Simulation summary

We ran PBEsol on ZrGeO4 (space group P4/nbm) and found that its Debye temperature from elastic constants is 543.1 K. We ran PBEsol on Ti2FePtSb2 (space group I-42d, #122) and found that its bulk modulus K is 156 GPa. We ran HISS on the (10-10) surface of SnAs (space group P63/mmc) (6.9 Å film) (remark: doubtful: it includes the strain energy of another functional's geometry) and found that its surface energy γ is 0.51 J/m². When Ti6In2N (space group Fm-3m) is calculated with PET-OMat-S (machine-learned potential) (remark: without LO-TO splitting), the highest phonon wavenumber at q = 0 (without LO–TO splitting) is 490 1/cm. We ran r2SCAN+rVV10+SOC on the (101) facet of CaNi4Sn2 (space group I4/mcm, #140) (8.1 Å film) (remark: doubtful: it includes the strain energy of another functional's geometry) and found that its surface energy γ is 1.59 J/m². When a neutral missing silicon atom (10-fold site) in HfTiV8Si6 (space group C2, #5) (32-atom cell, from the pure elements) is calculated with r2SCAN, the ΔE_f is 3.27 eV. When the (10-11) facet of MoPd4 (space group R-3m, #166) (7.1 Å film) is calculated with HSE03 (remark: doubtful: it includes the strain energy of another functional's geometry), the surface energy γ is 1.82 J/m². We ran HSEsol on Fr2Tl3I5 (space group C2/m, #12) and found that its calculated band gap is 3.49 eV. When Ag2Cu3In (space group P3m1, #156) is calculated with HSE06, the electronic density of states near the Fermi level (within about 0.4 eV) is 0.261 states/eV per atom. We ran vdW-DF-cx on Ag2Cu5 (space group R-3m, #166) and found that its electronic density of states near the Fermi level (within about 0.2 eV) is 0.280 states/eV per atom. When BiSbGa2O6 (space group Cm, #8) is calculated with r2SCAN, the calculated band gap is 2.47 eV. We ran Stillinger-Weber (force field) on CdZn4SeTe4 (space group R3m, #160) and found that its volume is 28.2 Å3/atom. When Au substituting for Mg (next to 4 Ag and 4 Mg) in Mg2LaAg (space group F-43m) (1 in 16) is calculated with r2SCAN+SOC (remark: doubtful: it includes the strain energy of another functional's geometry), the substitution energy E_sub is -0.33 eV. When a selenium substitutional on bromine in RbZn2BO3Br2 (space group R32, #155) (1 in 8) is calculated with r2SCAN, the net spin magnetisation per cell is 1 μB and the largest local magnetic moment (spin contribution) is 0.526 μB. When FePt2Pd2Ni3 (space group P2/m) is calculated with r2SCAN, the bulk modulus K is 201 GPa. When the (100) facet of Zr2TiO6 (space group P42/mnm, #136) (9.5 Å film) is calculated with LDA (remark: doubtful: it includes the strain energy of another functional's geometry), the surface energy γ is 1.28 J/m². We ran SOGGA on neutral lutetium on the radium site in Ra2LuMoO6 (space group Fm-3m, #225) (40-atom cell, from the pure elements) and found that its ΔE_f is 2.12 eV. We ran rVV10 on a two-dimensional crystal of Na2TcI6 (space group R-3, #148) (2 layers) and found that its electronic density of states near the Fermi level (within about 0.2 eV) is 1.163 states/eV per atom. We ran HSE06 on a cerium substitutional on barium in Ba2CuO3 (space group Immm, #71) (1 in 10) (remark: doubtful: it includes the strain energy of another functional's geometry) and found that its substitution energy E_sub is -3.35 eV. When a neutral La vacancy (6-fold site) in La5Ga2Sn (space group I4/mcm) (32-atom cell) is calculated with HSE06, the electronic density of states near the Fermi level (within about 0.4 eV) is 0.714 states/eV per atom. When a sheet of InGaSe3 (space group C2/m) (2 layers) is calculated with HSE06+D3(BJ), the effective mass of electrons is 0.20 mₑ. We ran PBEsol on the (11-20) facet of NbAu2 (space group P6/mmm, #191) (11.6 Å film) and found that its electronic density of states near the Fermi level (within about 0.2 eV) is 0.884 states/eV per atom. We ran PBEsol+SOC on the (110) facet of LaUAs2 (space group P4/mmm, #123) (5.9 Å film) and found that its calculated band gap is 0.00 eV. When the (010) facet of GeS2 (space group Fdd2, #43) (20.7 Å film) is calculated with TPSS, the electron affinity is 4.44 eV.